First-principles data

We ran r2SCAN+rVV10 on the (11-20) hexagonal YAuZn$_{4}$ surface (#191) (6.6-Å-thick slab) and found that its work function is 4.19 eV.
When the (110) cubic In surface (#229) (15.7-Å-thick slab) is calculated with LDA, the work function is 4.00 eV. As measured, In (I4/mmm) has a work function of 4 eV.
We ran PBE on the (110) cubic TiCo$_{2}$Be surface (#225) (7.9-Å-thick slab) and found that its work function is 4.45 eV.
We ran PBEsol on a sheet of AlPS3 and found that its work function is 4.61 eV.
When the (100) orthorhombic ScTaB$_{2}$ surface (#31) (6.3-Å-thick slab) is calculated with PBE, the work function is 3.23 eV.
When the (10-10) δ′-NbN surface (#194) (10.3-Å-thick slab) is calculated with optB88-vdW, the work function is 3.77 eV. In experiments on NbN (phase not stated), the work function is 3.92 eV.
We ran BLYP+D3 on the (110) B1 ZnO surface (10.7-Å-thick slab) and found that its work function is 4.69 eV. Measurements on ZnO (P63mc) find a work function of 4.3 eV (approximate, electron transport layer).
We ran PBEsol on the (11-20) EuGe2-type CaSi$_{2}$ surface (9.7-Å-thick slab) and found that its work function is 3.99 eV.